Calculated properties

Calculations on TlCuFeF₆ (C2, no. 5) with r²SCAN+U yield a Fe–F nearest-neighbor distance of 1.90 angstrom, a Cu–F nearest-neighbor distance of 1.93 angstrom and a Tl–F nearest-neighbor distance of 2.73 angstrom. With DFT (r2SCAN), we obtain for CaMg₂Ir (Pnma, no. 62) a Mg–Ir nearest-neighbor distance of 2.72 angstrom and a Ca–Ir nearest-neighbor distance of 2.92 angstrom.